First-principles data

## HfVO4, (001) film, about 10 Å thick ({110} on the underlying tetragonal axes), with Se for the outermost O
r2SCAN results
remark: doubtful
density of states N(E) averaged over approximately EF ± 0.2 eV: 0.116 states/eV per atom
spin polarisation of the electronic states near the Fermi level: 67.59 %

## Fr2Ni3S4 (space group Fmmm), (110) surface plane, 7.6-Å-thick slab
HISS results
valence band maximum below the vacuum level: 3.60 eV

## Sr3Mg3Ga8 (space group C2/m)
SG4 results
density of states N(E) averaged over approximately EF ± 0.4 eV: 0.324 states/eV per atom

## TiSiC2 (space group P3m1), (11-20) surface plane, 8.1-Å-thick slab
WC results
remark: doubtful: it includes the strain energy of another functional's geometry
surface energy: 2.17 J/m2

## Na4NpO5 (space group I4/m)
PBEsol+SOC results
net spin moment: 0.08 μB per atom

## HfAu5 (space group Cmmm)
vdW-DF-C09 results
density of states N(E) averaged over approximately EF ± 0.2 eV: 0.448 states/eV per atom

## Ca9Sn3O2 (space group P-3m1), neutral Sn vacancy (V_Sn) (site 2 of 2), 28-site supercell
r2SCAN results
total spin magnetic moment of the cell: 2 μ_B
largest local spin magnetic moment μ_spin: 0.071 μ_B

## LiTbSe2 (space group R-3m), (11-20) surface, 6.0 Å film
r2SCAN results
surface energy: 0.76 J/m2

## Nb10Ga3Sn3 (space group P1), neutral H at an interstitial site (H_i), 32-site supercell
optB88-vdW results
density of states N(E) averaged over approximately EF ± 0.4 eV: 0.623 states/eV per atom

## CrZn6 (space group I4/mmm), Au substitutional on Zn (Au_Zn) (site 1 of 2), 1 of 24 replaced
r2SCAN results
lattice parameter along the a axis: 5.343 angstrom
c: 7.582 angstrom
⟨d⟩ from the doped site to its 10 NNs: 2.698 angstrom
ΔV_atom/V_atom: 1.252 %

## Ga2AlAs3 (space group C2), (100) surface plane, 12.0-Å-thick slab
PBEsol results
valence band maximum below the vacuum level: 5.07 eV

## Hf2Fe3Sn (space group P63/mmc), (10-10) surface, 13.1 Å film
r2SCAN results
density of states N(E) averaged over approximately EF ± 0.2 eV: 0.551 states/eV per atom
spin polarisation of the electronic states near the Fermi level: -5.70 %
largest local spin magnetic moment μ_spin: 2.835 μ_B

## O1-NiO2 (space group P-3m1), Cu substituting for Ni, 1 in 9
B3PW91 results
remark: doubtful
theoretical widest band gap in the vicinity of the Fermi level: 0.735 eV

## La2Pt3AgSi4 (space group P-4m2)
PET-OMat-S (machine-learned potential) results
E_f: -0.98 eV/atom

## RuCu3S4 (space group I-42m)
OFR2 results
density of states N(E) averaged over approximately EF ± 0.4 eV: 0.472 states/eV per atom

## ordered Zr0.25Ti0.75Fe (space group P4/mmm)
r2SCAN+rVV10 results
remark: doubtful
density of states N(E) averaged over approximately EF ± 0.4 eV: 0.390 states/eV per atom

## NiSbO4 (space group I41md)
PBEsol results
net spin moment: 0.17 μB per atom

## ScMoO4F (space group C2/m), (110) surface plane, 10.5-Å-thick slab
HSE06 results
theoretical bandgap: 5.27 eV

## GaAl3As2Sb2 (space group P3m1), (11-20) surface, 4.2 Å film
MS1 results
theoretical bandgap: 1.89 eV

## NbV2C (space group Cmcm), (010) surface plane, 8.8-Å-thick slab
HSE06 results
theoretical bandgap: 0.00 eV

## Zr3Nb2MoN6 (space group P-6m2), O substitutional on N (O_N) (site 2 of 3), 16.7% O doping
optB86b-vdW results
density of states N(E) averaged over approximately EF ± 0.4 eV: 0.403 states/eV per atom

## V6Mo2Mn (space group C2/m)
r2SCAN results
lattice parameter along the a axis: 8.786 angstrom
lattice constant b: 4.317 angstrom
c: 7.689 angstrom
mass per unit volume: 7.626 g/cm^3
average nearest-neighbor distance ⟨dNN⟩: 2.517 angstrom
conventional unit cell angle β: 124.4 °

## Mn8N (space group Fm-3m)
PBEsol+DMFT results
largest paramagnetic-state d-shell local moment at long times: 1.208 μ_B
largest instantaneous d-shell magnetic moment: 2.454 μ_B
quasiparticle mass renormalization: 1.939

## PdNi2Sn4 (space group R-3m), (0001) surface, 8.9 Å film
PBEsol results
density of states N(E) averaged over approximately EF ± 0.2 eV: 0.560 states/eV per atom

## Ti4C3Bi (space group R-3m)
MACE-MPA-0 (machine-learned potential) results
lowest q = 0 optical phonon frequency ν_opt (minus sign if imaginary): 68.69 cm⁻¹

## Ni5Cu4 (space group I4/mmm)
PBEsol results
remark: doubtful
net spin moment: 0.06 μB per atom

## YZr4N4 (space group I4/m), O substitutional on N (O_N), 1 of 16 replaced
SOGGA11 results
density of states N(E) averaged over approximately EF ± 0.4 eV: 0.361 states/eV per atom

## Ba5Sn2Bi (space group Fmmm)
r2SCAN+rVV10+SOC results
density of states N(E) averaged over approximately EF ± 0.4 eV: 0.457 states/eV per atom

## ordered Sc0.25In0.5Al0.25N (space group Amm2), neutral In self-interstitial (In_i), vs. pure elements, 32 atoms/cell
HSE06 results
remark: doubtful: it includes the strain energy of another functional's geometry
formation enthalpy: 5.68 eV

## YbAl2Si2 (space group P-3m1), (11-20) surface plane, 16.5-Å-thick slab
MS-PBEl results
work function: 3.82 eV

## RuO2 (space group Pa-3), Si substituting for O, 3.12% Si
r2SCAN results
density of states N(E) averaged over approximately EF ± 0.4 eV: 0.506 states/eV per atom

## ordered Sn0.75Ge0.25O2 (space group Pmmm), neutral O vacancy (V_O) (site 4 of 4), vs. pure elements, 24 atoms/cell
SCAN results
remark: doubtful: it includes the strain energy of another functional's geometry
formation enthalpy: 4.72 eV